{"compound": "trigonal InGa5P5Sb", "space_group": "No. 156", "system": "-1.2% isotropic strain within the (0001) plane", "method": "SevenNet-0 (machine-learned potential)", "min. optical phonon freq. at Γ (imag. as negative) [cm^-1]": 29.86}
{"compound": "trigonal Pb3Mg3Se5Te", "space_group": "No. 156", "system": "constrained to the Cd3Mg3Se5Te lattice", "method": "DFT-PBEsol", "remark": "without LO-TO splitting", "top zone-centre optical mode [cm^-1]": 332}
{"compound": "ZnGa3Y4", "space_group": "Imm2", "method": "HSEsol", "electronic DOS in a window of about ±0.2 eV centered on the Fermi energy [states/eV per atom]": 0.569}
{"compound": "SiC", "space_group": "P3m1", "system": "-1.5% uniaxial strain along [11-20]", "method": "hybrid DFT (HSE06)", "theoretical band gap Eg [eV]": 2.48, "experiment": "unstrained SiC (phase not stated): band gap 2.86 eV (indirect)"}
{"compound": "orthorhombic Si2GeSn", "space_group": "No. 42", "system": "external pressure of 3 GPa", "method": "DFT (r2SCAN)", "lattice constant a [angstrom]": 4.004, "b lattice parameter [angstrom]": 9.542, "c-axis length [angstrom]": 10.21, "density [g/cm³]": 4.216, "average nearest-neighbor distance [angstrom]": 2.414, "d_min(Sn–first shell) [angstrom]": 2.557}
{"compound": "monoclinic In3GaTe2Se2", "space_group": "No. 8", "method": "PET-OMat-S+D3(BJ) (machine-learned potential)", "formation energy [eV per atom]": -0.37}
{"compound": "rhombohedral SrCa2TeO6", "space_group": "No. 148", "method": "MACE-MPA-0+D3(BJ) (machine-learned potential)", "G_VRH [GPa]": 56.17, "Hill-averaged Young's modulus [GPa]": 143.2, "elastic stiffness coefficient c11 [GPa]": 200.3, "elastic stiffness coefficient c12 [GPa]": 81.42, "elastic stiffness coefficient c13 [GPa]": 55.60, "elastic stiffness coefficient c33 [GPa]": 174.6}
{"compound": "monoclinic Hg3In3As2PSe3", "space_group": "No. 8", "method": "optPBE-vdW", "volume [Å³/atom]": 30.0}
{"compound": "rhombohedral Pb3ZnS2Se2", "space_group": "No. 160", "system": "constrained to the Pb3CdS2Se2 lattice", "method": "hybrid DFT (HSE06)", "min. optical phonon freq. at Γ (imag. as negative) [cm^-1]": -39.36}
{"compound": "orthorhombic K2PtS2", "space_group": "No. 36", "method": "DFT-PBEsol", "compression modulus [GPa]": 38}
{"compound": "HfZr3Au8", "space_group": "Immm", "method": "DFT (r2SCAN)", "remark": "without LO-TO splitting", "top zone-centre optical mode [cm^-1]": 197}
{"compound": "hexagonal Ta2RuAl3", "space_group": "No. 194", "method": "DFT-PBEsol", "min. optical phonon freq. at Γ (imag. as negative) [cm^-1]": 86.65, "phonon-limited in-plane resistivity ρab at 300 K [μΩ cm]": 56.57, "phonon-limited resistivity along the c axis at 300 K [μΩ cm]": 42.04, "dimensionless electron–phonon coupling λel-ph": 0.485, "conduction-electron mean free path at 300 K [nm]": 3.184}
{"compound": "cubic OsSi2", "space_group": "No. 225", "method": "SCAN", "formation energy [eV per atom]": -0.14, "experiment": "OsSi2 (Cmce): formation enthalpy -24.6 kcal/mol (298 K)"}
{"compound": "trigonal KRuF6", "space_group": "No. 149", "method": "hybrid DFT (HSE06)", "density [g/cm³]": 2.700, "average nearest-neighbor distance [angstrom]": 1.960, "lattice constant a [angstrom]": 5.756, "c-axis length [angstrom]": 5.448, "K-site bond length averaged over the 6 nearest neighbours [angstrom]": 2.703}
{"compound": "cubic Zn2HfO4", "space_group": "No. 227", "method": "DFT-PBEsol", "remark": "doubtful", "hole effective mass (harmonic mean over directions) [m_0]": 1.662}
{"compound": "Ti2N", "space_group": "R-3m", "method": "DFT-PBEsol", "remark": "without LO-TO splitting", "top zone-centre optical mode [cm^-1]": 636}